Computed values

r²SCAN+rVV10 run on potassium cerium uranium telluride (K3Ce3UTe8) in R-3m finished: heat of formation = -1.50 eV atom⁻¹